According to r2SCAN, cubic VIr [No. 221] has a site magnetic moment (max.) of 1.41 μB, a magnetization of 0.77 T, a magnitude of the spin polarisation P at the Fermi energy of 83 % and an energy gain of the FM state over the most stable alternative spin configuration of 152 meV per magnetic atom.
According to r2SCAN+rVV10, orthorhombic RuO<sub>3</sub> [No. 71] has a site magnetic moment (max.) of 1.04 μB, a magnetization of 0.09 T and a magnitude of the spin polarisation P at the Fermi energy of 43 %.
According to r2SCAN+rVV10, CuAuSeO4 [P1] has a site magnetic moment (max.) of 0.70 μB, a magnetization of 0.00 T, a magnitude of the spin polarisation P at the Fermi energy of 0.00 % and an energy gain of the FM state over the most stable alternative spin configuration of -10 meV per magnetic atom.
According to r2SCAN, CrTa3N6 [P-1] has a site magnetic moment (max.) of 2.26 μB, a magnetization of 0.00 T and an energy gain of the FM state over the most stable alternative spin configuration of -171.9 meV per magnetic atom.
At the r2SCAN level, tetragonal SrFe<sub>4</sub>Si<sub>2</sub>P<sub>2</sub> [No. 139] shows a site magnetic moment (max.) of 1.05 μB, a magnetization of 0.00 T, a magnitude of the spin polarisation P at the Fermi energy of 0.00 % and an energy gain of the FM state over the most stable alternative spin configuration of -186 meV per magnetic atom.
According to HSE06, NiAl2SiO6 [R3] (remark: the magnetic order is undecided) has a site magnetic moment (max.) of 1.69 μB, a magnetization of 0.27 T and an energy gain of the FM state over the most stable alternative spin configuration of 0.0 meV per magnetic atom.
At the r2SCAN level, cubic MnIr<sub>6</sub>AlB [No. 216] shows a site magnetic moment (max.) of 3.87 μB, a magnetization of 0.00 T, a magnitude of the spin polarisation P at the Fermi energy of 0.00 % and an energy gain of the FM state over the most stable alternative spin configuration of -58 meV per magnetic atom.
At the r2SCAN+U level, tetragonal CaCu<sub>2</sub>(BO<sub>3</sub>)<sub>2</sub> [No. 121] shows a site magnetic moment (max.) of 0.69 μB, a magnetization of 0.00 T and an energy gain of the FM state over the most stable alternative spin configuration of -10 meV per magnetic atom.
At the r2SCAN level, orthorhombic Cr<sub>5</sub>B<sub>2</sub> [No. 59] shows a site magnetic moment (max.) of 2.38 μB, a magnetization of 0.00 T, a magnitude of the spin polarisation P at the Fermi energy of 0.00 % and an energy gain of the FM state over the most stable alternative spin configuration of -167 meV per magnetic atom.
At the r2SCAN level, Fe4Os [I4/mmm] shows a site magnetic moment (max.) of 2.84 μB, a magnetization of 0.00 T, a magnitude of the spin polarisation P at the Fermi energy of 0.00 % and an energy gain of the FM state over the most stable alternative spin configuration of -8 meV per magnetic atom.
According to r2SCAN+U, MnFeAl2Rh4O12 [P-6m2] has a site magnetic moment (max.) of 3.67 μB, a magnetization of 0.00 T and an energy gain of the FM state over the most stable alternative spin configuration of -189.2 meV per magnetic atom.
At the r2SCAN level, tetragonal Mg<sub>2</sub>ZrCr [No. 129] shows a site magnetic moment (max.) of 2.80 μB, a magnetization of 0.00 T and a magnitude of the spin polarisation P at the Fermi energy of 0.00 %.
At the r2SCAN+rVV10 level, Y2RuO7 [P-1] shows a site magnetic moment (max.) of 0.41 μB, a magnetization of 0.00 T and an energy gain of the FM state over the most stable alternative spin configuration of -1 meV per magnetic atom.
According to r2SCAN, trigonal V<sub>2</sub>FeIr [No. 165] has a site magnetic moment (max.) of 2.73 μB, a magnetization of 0.00 T, a magnitude of the spin polarisation P at the Fermi energy of 0.00 % and an energy gain of the FM state over the most stable alternative spin configuration of -19 meV per magnetic atom.
According to r2SCAN+U, hexagonal BaNi<sub>2</sub>SiO<sub>6</sub> [No. 187] (remark: the magnetic order is undecided) has a site magnetic moment (max.) of 1.68 μB, a magnetization of 0.00 T, a magnitude of the spin polarisation P at the Fermi energy of 0.00 % and an energy gain of the FM state over the most stable alternative spin configuration of -4 meV per magnetic atom.
According to r2SCAN, monoclinic Pd<sub>2</sub>InF<sub>7</sub> [No. 10] has a site magnetic moment (max.) of 0.76 μB, a magnetization of 0.00 T, a magnitude of the spin polarisation P at the Fermi energy of 0.00 % and an energy gain of the FM state over the most stable alternative spin configuration of -5 meV per magnetic atom.